First-principles data

Q: What does RPBE on r2SCAN geometries give for La diffusion via vacancies in CoSi₂ in Fm-3m (Si-substitutional, in a pair with V_Si, rich limits at Δμ_i = 0 or zero vacancy formation energy, whichever is reached first, without other compounds) (remark: the same calculation in r2SCAN missed its lab check; a structure wasn't relaxed in its final electronic state; an upper bound; diffusion in real samples may be far faster)?
A: The E_a for diffusion, equilibrium c_v, Co-rich is 0.94 eV and the E_a for diffusion, equilibrium c_v, Si-rich is 1.56 eV.

Task: estimate the ωB97M-V/C-PCM//B3LYP-D4 result for the aqueous reaction H2O2 + Zn(OH)(SH)(H2O)2 → H2O + Zn(OH)(OSH)(H2O)2 (undissociated molecules at 1 mol/L in pure water, no explicit solvent) (remark: checked against only a few measurements).
Answer: Δ_rG(25 °C) -150.2 kJ/mol

Task: estimate the r²SCAN result for silicon on the hafnium site near the interface of a-HfO₂ on a-InGa₃Zn₂O₈ (0.8 Å into the amorphous HfO2 from interface 2, at a site bonded to 6 O, Fermi level at the VBM of amorphous InGa3Zn2O8, against Si and hcp Hf) (remark: one site in one model; not checked against measurements).
Answer: defect formation energy in charge state 0 3.25 eV

Task: estimate the DD-PBE0 on HSE06 geometries result for a Te-on-O substitution (TeO) in monoclinic HfO₂ (net charge -1, electron spin 1/2, host O site with 3 bonds to Hf averaging 2.08 Å, symmetry close to C1).
Answer: net unpaired spin on all hafnium atoms combined 0.68 electrons, net unpaired spin on all oxygen atoms combined 0.31 electrons and net unpaired spin on all tellurium atoms combined 0.01 electrons

Task: estimate the r2SCAN+rVV10 result for Li+Al co-substituted ZnO in the zinc blende structure (cation site fractions: Li 4.17%, Al 4.17%) (relaxed lattice parameters and positions (zero stress), one Zn₄₄Li₂Al₂O₄₈ SQS, no configurational averaging).
Answer: effective coordination number (ECN) of Zn 4.0, mean bond distance of Zn to its bonded neighbours 1.963 Å, effective coordination number (ECN) of Al 4.0, mean bond distance of Al to its bonded neighbours 1.782 Å, effective coordination number (ECN) of Li 3.9 and mean bond distance of Li to its bonded neighbours 1.950 Å

Q: What does PBE0-D3(BJ) on r2SCAN+rVV10 geometries give for the reaction Si-O + HCl → Si-Cl + H-O of one molecule with one Si-O bond in amorphous SiO₂ (densified) (local geometry of one site selected for a low transition state: Si–O 1.64 Å, Si–O–Si 133°, 4 O nearest neighbours at the attacked Si, 2 Si at the leaving O) (remark: the glass is a bond-switching model)?
A: The calculated zone-center band gap of the bare supercell before adding the molecule is 8.19 eV, the calculated HOMO–LUMO gap of the reactant-complex cell at Γ is 7.79 eV and the calculated product-state energy gap of the cell at the Gamma point is 7.60 eV.

Q: What does LAK on r2SCAN geometries give for an O atom (bonded to 1 In and 2 Ga at 1.82 to 2.18 Å) in amorphous In-Ga oxide (In:Ga = 1:2) (defect-free, quenched sample 8) (remark: such values missed their lab check; a learned potential made the glass)?
A: The ¹⁷O quadrupolar coupling constant C_Q is 5.70 MHz.

Task: estimate the rev-vdW-DF2 on r2SCAN+rVV10 geometries result for the reaction Sn-O + NH3 → Sn-NH2 + H-O of one molecule with one Sn-O bond in amorphous ZnSnO3 (at the bond with the lowest transition state found) (remark: barely checked against measurements; a learned potential made the glass; probably about 0.2 eV too low, to judge by coupled cluster on molecules; the search is unsure in glasses with a metal; the attacked bond doesn't fully break; a higher saddle may lie on the way).
Answer: reaction barrier measured from the molecule's most stable state beside the bond 0.55 eV

Task: estimate the PBEsol on HSE06 geometries result for a Mn-on-Al substitution (MnAl) in wurtzite AlN (charge +2, spin 1, about C3v symmetry, nucleus: Al with 4 N at 1.86 to 2.00 Å, 3.1 Å from the atom with the most spin, mean of 3 alike) (remark: the isotropic part lacks core polarization).
Answer: ²⁷Al isotropic hyperfine coupling constant 7.66 MHz and b(²⁷Al) = (A_∥ − A_iso)/2 1.30 MHz

Q: What does HSE06 give for interstitial B (Bᵢ) in cubic Y₂O₃ in Ia-3 (using elemental reference phases for the atomic chemical potentials) (remark: a lower state may be missing; not checked against measurements)?
A: The defect formation energy ΔH_D,q (q = -2, E_F = E_V) is 13.66 eV and the defect formation energy ΔH_D,q (q = -3, E_F = E_V) is 19.17 eV.

Q: What does r2SCAN+rVV10 give for the ligand transfer F* + SiHCl(CH3)2 → Cl* + SiHF(CH3)2, which hands Cl to a top Al atom (originally bonded to 5 F) on five-coordinate site of α-AlF₃(01-12) (1.92 nm² surface cell) (remark: not checked against measurements; the ligand ends on another atom)?
A: The energy of the separated products relative to the most strongly bound state found is 1.69 eV.

Task: estimate the transition-state theory on PBEsol with r2SCAN+rVV10's prefactor result for a single Ir atom adsorbed at the B step edge (triangular microfacet) of Au(111) (remark: the same calculation in r2SCAN+rVV10 missed its lab check on barriers; the adatom is metastable, as it's lower once it enters or rearranges the surface; functionals disagree on its spin; the prefactor is assumed, and may be tenfold off; only a scale, as the barrier is under 3 kT).
Answer: rate constant k(25 °C) per path for descent of the step by the exchange mechanism 2.8e+11 s⁻¹, rate constant k(100 °C) per path for descent of the step by the exchange mechanism 4.1e+11 s⁻¹, rate constant k(250 °C) per path for descent of the step by the exchange mechanism 6.6e+11 s⁻¹ and rate constant k(400 °C) per path for descent of the step by the exchange mechanism 8.5e+11 s⁻¹

Q: What does PBEsol on HSE06 geometries give for Ru at a substitutional site (RuC) in C in Fd-3m (charge +1, spin 1/2, about D2d symmetry, nucleus: C with 4 C at 1.52 to 1.56 Å, 2.57 Å from the atom with the most spin, mean of 4 alike) (remark: another electronic state than HSE06's; not a gapped ground state in this method)?
A: The ¹³C isotropic hyperfine parameter a_iso is 14.4 MHz, the ¹³C anisotropic hyperfine parameter b (A∥ = a + 2b) is 1.72 MHz and the site spin magnetisation (Voronoi-cell integration) is 0.015 electrons.

Q: What does r²SCAN give for wurtzite Al₀.₇₅Sc₀.₂₅N doped with O (6.25% of anion sites), charge-compensated by cation vacancies (2.08% of cation sites) ((0001) epitaxial film, +1% biaxial strain, alloy modeled by one Al₃₅Sc₁₂N₄₅O₃ SQS, polarization reversal of 48 formula units along the lowest path found without constraints) (remark: not checked against measurements)?
A: The energy barrier for polarization reversal is 61.7 meV per formula unit.

Task: estimate the HSE06 result for V_O + 2 F near the amorphous HfO₂/amorphous SiO₂ interface, model 2 (in the amorphous HfO₂, 0.3 Å away from interface 1) (remark: one site in one model; a lower structure may be missing; not checked against measurements).
Answer: binding energy, positive = bound, referenced to 2 separate F interstitial atoms 5.5 Å into the amorphous SiO₂, at E_F = E_V(a-HfO₂) 2.73 eV and E_bind (>0 if bound) with respect to 2 separate F_i at 5.5 Å inside a-SiO₂, E_F at the a-HfO₂ mid-gap 5.23 eV

Task: estimate the HSE06 ΔSCF on r2SCAN+rVV10 geometries result for an Al atom (bonded to O and 2 C, and to O of the surface) of intact adsorbed AlMe2(OiPr) on Si₃N₄(0001) (β phase, OH: 6.0 nm⁻², NH: 6.0 nm⁻²) (surface coverage 0.67 nm⁻²) (remark: its lab check passed, but had no case like this; the surface is metastable, as it has a lower form; its calibration, in a metal, may not carry over).
Answer: Al 2p3/2 core-level binding energy (CLBE, from the surface's pre-adsorption vacuum level, aligned to one measured peak) 78.53 eV

Task: estimate the optB88-vdW//rev-vdW-DF2 result for AlH(CH₃)₂Cl* + RuCl₃* -> Ru(CH₃)Cl₃* + AlH(CH₃)Cl* on Al/Ru-terminated RuAl (110) (remark: this method puts whole depositions too far uphill).
Answer: Δ_rE for separately adsorbed species -1.23 eV

Q: What does RPBE//r2SCAN+rVV10 give for the reaction Ga* + 3 F* + 2 PMe3(g) → GaF3(PMe3)2(g) at the added Ga atom (originally bonded to 6 F) on GaF3(01-12) with one added GaF3 unit (2.01 nm² cell) (remark: not checked against measurements)?
A: The ΔE_overall per atom removed is -0.79 eV.

Q: What does HSE06 on r2SCAN geometries give for an O atom (bonded to 3 Ga; 2.92 Å from the defect) at an O vacancy (charge 0; the missing O was bonded to 1 In and 2 Ga; nearest metals Ga at 1.6 Å, Ga at 2.1 Å, In at 2.2 Å, Ga at 3.0 Å and Ga at 3.3 Å) in amorphous In-Ga oxide (In:Ga = 1:5) (remark: such values missed their lab check; a learned potential made the glass)?
A: The ¹⁷O quadrupolar coupling constant C_Q is 4.98 MHz.

Q: What does r2SCAN+rVV10//rev-vdW-DF2 give for Mo((CH3)3CN)2(N(CH3)2)2 adsorbed on Mo(321) precovered with 7.8 H per nm² (surface cell area 1.67 nm²) (remark: the same calculation in rev-vdW-DF2 missed its lab check on clean surfaces; an adsorbed state may be short-lived)?
A: The E_ads − E_ads(clean surface), positive if weaker is 0.58 eV.

Task: estimate the HSE06 result for a defect pair of a Na-on-Mg substitution and a Na-on-Mg substitution (NaMg–NaMg) in periclase (MgO) (charge -1, spin 1/2, about C2v symmetry, nucleus: O with 4 Mg at 2.00 to 2.07 Å and 2 Na at 2.21 Å, 3.37 Å from the atom with the most spin) (remark: HSE06, which gave the structure, may spread the hole too far).
Answer: ¹⁷O isotropic hyperfine coupling constant -2.27 MHz, electron–nuclear dipolar coupling constant T for ¹⁷O (A∥ = A_iso + 2T) -4.87 MHz, quadrupolar coupling constant χ of oxygen-17 -0.90 MHz, EFG asymmetry (V_xx − V_yy)/V_zz 0.73, site spin magnetisation (Voronoi-cell integration) 0.029 electrons and integrated s spin density inside the atomic PAW sphere 0.001 electrons

Q: What does r2SCAN with HSE06 band edges give for interstitial Pd (Pdᵢ) in ordered PbZr₀.₅Ti₀.₅O₃ in R3m (at the chemical-potential limit giving the lowest formation energy, Δμ(Pd) = 0 eV (elemental reference)) (remark: a lower state may be missing; not checked against measurements)?
A: The defect formation energy ΔH_D,q (q = +4, E_F = E_V) is -3.44 eV, the defect formation energy ΔH_D,q (q = +3, E_F = E_V) is -2.49 eV, the defect formation energy ΔH_D,q (q = +2, E_F = E_V) is -1.54 eV, the defect formation energy ΔH_D,q (q = +1, E_F = E_V) is 0.61 eV, the defect formation energy ΔH_D,q (q = 0, E_F = E_V) is 2.95 eV and the E_form (E_F at midgap) is 2.33 eV.

Q: What does r2SCAN with semicore states give for an In atom (bonded to 5 O at 2.05 to 2.52 Å) in amorphous 2:1:3 indium-gallium-zinc oxide (pristine, quenched model 5) (remark: such values missed their lab check, which had only other elements; a learned potential made the glass; the sign means little, as η is near 1)?
A: The indium-115 quadrupolar coupling C_Q is 217 MHz.

Task: estimate the HSE06 on r2SCAN geometries result for an In atom (bonded to 6 O; 3.76 Å from the defect) at an O vacancy holding one H (charge +1; as H on metal; the missing O was bonded to 3 In; nearest metals In at 2.1 Å, In at 2.2 Å, In at 2.5 Å, Zn at 3.1 Å and Zn at 3.1 Å) in a-In-Zn-O (cation ratio In:Zn = 2:1) (remark: such values missed their lab check, which had only other elements; a learned potential made the glass).
Answer: indium-115 quadrupolar coupling C_Q 212 MHz

Task: estimate the r2SCAN+rVV10 result for the In_n cluster (n = 3) adsorbed on a 1T-phase PtSe₂ monolayer (most stable flat-lying geometry).
Answer: minimum In–In distance within the cluster 3.37 Å, shortest adsorbate–Se(surface) distance 2.96 Å, overall charge state of the cluster from Bader charge analysis 1.34 e, Hirshfeld net spin population N↑ − N↓ of the cluster 0.0 Bohr magnetons and E_adh, frozen free-cluster reference (positive = bound) 2.92 eV

Task: estimate the r²SCAN result for diffusion of the F interstitial or interstitialcy along the (11-22) twin boundary in WC-type TaN (remark: not checked against measurements).
Answer: point-defect segregation energy from bulk TaN (negative if exothermic) -4.64 eV

Q: What does transition-state theory with Eckart tunneling on PW6B95-D3(BJ)//ωB97X-D3(BJ) give for the vapor-phase ligand metathesis of ReF₆ with TiCl₄ giving ReClF₅ and TiCl₃F (remark: not checked against measurements; strong spin-orbit coupling is left out)?
A: The log₁₀[k_∞(100 °C)/(cm³ molec⁻¹ s⁻¹)] is -22.2, the log₁₀[k_∞(200 °C)/(cm³ molec⁻¹ s⁻¹)] is -20.7, the log₁₀[k_∞(300 °C)/(cm³ molec⁻¹ s⁻¹)] is -19.7 and the log₁₀[k_∞(400 °C)/(cm³ molec⁻¹ s⁻¹)] is -19.0.

Task: estimate the LC-ωPBE-D3(BJ)/SMD//B3LYP-D4 result for the SiH₃-SiH₃ + NH₃ reaction in water (Si–Si cleavage, cluster model of Si) (with 3 extra explicit water molecules and 1 M etchant, via a direct route with no adduct, other than the lowest route identified) (remark: this method missed its lab check; rough, as a constrained structure stands in for a saddle).
Answer: overall free-energy barrier ΔG‡ (25 °C, largest climb from the reactants or any earlier minimum) 153.4 kJ/mol

Q: What does r2SCAN+rVV10 give for polar o-phase Hf₀.₅Zr₀.₅O₂ (Pca2_1) doped with La on 6.25% of cation sites, with 1.56% of the O sites vacant for charge compensation and a further 3.12% vacant uncompensated (unstressed, one Hf₁₅Zr₁₅La₂O₆₁ SQS, uniform polarization inversion, SA-type oxygen displacement across the cation planes, Pbcm structure on the path)?
A: The volume per cation site at the transition state is 33.28 Å³ and the calculated E_gap (at the transition state) is 0.90 eV.

Task: estimate the HSE06 result for a defect pair of a Mg-on-Ga substitution and a F-on-O substitution (MgGa–FO) in β-Ga₂O₃ (charge +1, spin 1/2, on the O site with 3 Ga at a mean 1.91 Å and the Ga site with 6 O at a mean 2.00 Å, about C1 symmetry, nucleus: O with 2 Ga at 1.82 Å and 1 Mg at 1.96 Å, 2.84 Å from the atom with the most spin).
Answer: ¹⁷O isotropic hyperfine coupling constant -5.96 MHz, electron–nuclear dipolar coupling constant T for ¹⁷O (A∥ = A_iso + 2T) -5.64 MHz, quadrupolar coupling constant χ of oxygen-17 5.55 MHz, EFG asymmetry (V_xx − V_yy)/V_zz 0.54, site spin magnetisation (Voronoi-cell integration) 0.030 electrons and integrated s spin density inside the atomic PAW sphere 0.001 electrons

Task: estimate the harmonic transition-state theory on rev-vdW-DF2 result for the reaction MoBr* → Mo* + Br* on Mo/Si-terminated tetragonal MoSi2(110) (remark: this method missed its lab check on barriers; the saddle has no imaginary mode on a rigid slab).
Answer: log10 k_fwd (s⁻¹) at 200 °C 3.9, log10 k_fwd (s⁻¹) at 300 °C 5.4, log10 k_fwd (s⁻¹) at 400 °C 6.5 and log10 of the reverse rate coefficient in s⁻¹ per surface site at 300 °C, for unit coverages of the reacting species 10.7

Q: What does ωB97M-V//r2SCAN+rVV10 give for the etch step (*Si)2CH2 → the surface without it + CH2(g) (CH2 leaving; once the site has reacted with 1 H2) on fully H-passivated 4H-SiC(000-1) surface, with one H bonded to every outermost C atom (0.98 nm² surface cell) (remark: r2SCAN+rVV10 missed its lab check on desorption; on the hexagonally stacked one of this polytype's two terraces)?
A: The net reaction energy after product desorption is 4.99 eV.